Computed values

crystal	case	method	remark	orientationally averaged static electronic polarizability [Å3]
gaseous WSCl3	name: trichlorosulfidotungsten	ωB97M-V without VV10//ωB97X-D3(BJ)	not checked against measurements	15.9
gaseous SiH3(StBu)	name: (tert-butanethiolato)silane	ωB97M-V without VV10//ωB97X-D3(BJ)	not checked against measurements	14.9
gaseous InCl2(OH2)	name: aquadichloroindium	ωB97M-V without VV10//ωB97X-D3(BJ)	not checked against measurements	11.7
gaseous GeOBr2	name: dibromooxogermanium	ωB97M-V without VV10//ωB97X-D3(BJ)	not checked against measurements	11.3
gaseous Ru(CO)3(py)	name: tricarbonyl(pyridine)ruthenium	ωB97M-V without VV10//ωB97X-D3(BJ)	not checked against measurements	22.9
gaseous SnEt4	name: tetraethyltin	ωB97M-V without VV10//ωB97X-D3(BJ)	not checked against measurements	20.9